First-principles data

According to r²SCAN+rVV10, bcc K(110) grown on rhombohedral LaAlO3(11-20) (remark: this method failed a lab check: work of separation) has an interfacial work of separation of 0.527 J m-2.